Simulation summary

The (010) face of rubidium iridium germanide RbIrGe (No. 63) was studied in DFT (r2SCAN), where its surface energy equals 0.05 J/m². Be4TeO7 (No. 216) was studied in DFT (r2SCAN), where its theoretical least direct gap equals 2.39 eV. Within hybrid DFT (HSE06), CuPN2 (No. 122) is found to have a volume of 9.6 Å³ per atom. Within DFT (r2SCAN), the Ca-Ni-Pt compound Ca2NiPt (No. 221) is found to have a largest atomic moment of 0.62 μB, a magnetisation of 0.04 T, a size of the spin polarisation at Fermi level of 43 % and a lead of parallel spins over the best other order of 1 meV per magnetic atom.